{"formula": "bare Au(111)", "case": "C atom (in C2H6Al; bonded to 3 H and Al; one of 2 alike) of the adsorbed product of the step AlMe3 → AlMe2* + Me*, coverage 0.86 per nm²", "xc": "RPBE ΔSCF on r2SCAN+rVV10 geometries", "remark": "not checked against measurements; the real surface's full reconstruction is left out; the product may have lower forms", "ΔBE(C 1s) vs. C bonded to 3 H and Al in AlMe3(g) (adsorbate-free surface work function added) [eV]": -1.60}
{"formula": "slab of Al0.25Ga0.75N with Si3N4-covered polar faces", "case": "N dangling bond (backed by two Al and one Ga) (charge 0; spin moment 1 μB; 1.0 Å into the Al0.25Ga0.75N from the interface at the N face (000-1) of Al0.25Ga0.75N; nearest its centre are N at 0.0 Å, Al at 1.9 Å and Al at 1.9 Å) in a stack", "xc": "PBEsol on HSE06 geometries", "remark": "atoms' shifts narrowly missed their lab check; one small model of the interface", "initial-state ΔBE(N 1s) due to the defect (single atom, lower ΔBE of 2 site types 3.1 Å from defect center) [eV]": -0.07, "initial-state contribution to the defect-induced N 1s binding-energy shift ΔEB of an individual atom 3.1 Å from the defect center (algebraically higher of 2 distinct shifts at that distance) [eV]": 0.17, "mean initial-state N 1s core-electron binding energy shift (ΔCEBE) induced by the defect on 4 atoms lying 3.2 Å from its centre [eV]": -0.10, "N 1s ΔBE due to the defect (initial state, single atom, r = 3.4 Å from the defect centre) [eV]": 0.17}